At the DFT-r2SCAN level, orthorhombic MoIr₂ (Immm, #71) shows a volume of 14.6 Å³ per atom. According to DFT-PBE, cubic MgAu₂Sn (Fm3̄m, #225) has a magnetic moment of 0.00 μB per atom. According to DFT-r2SCAN, orthorhombic InGaIr₂S₆ (Fdd2, #43) has a magnetic moment of 0.00 μB per atom. At the DFT-HSE06 level, Mg3TeS2 (Cmc21) shows a calculated band gap of 3.76 eV. According to r²SCAN+rVV10, tetragonal NaRh₂As₂ (I4/mmm, #139) has a magnetic moment of 0.00 μB per atom. According to DFT-PBE, orthorhombic Ba₃Hf₄O₁₁ (Cmmm, #65) has a density of 8.19 g/cm³, an energy above competing phases of 34 meV/atom and a cohesive energy of 6.96 eV/atom. At the DFT-r2SCAN level, tetragonal ScAu₂ (I4/mmm, #139) shows a bulk modulus of 132 GPa. At the DFT-PBE level, cubic TaCoGe (F4̄3m, #216) shows a formation energy of -0.49 eV per atom.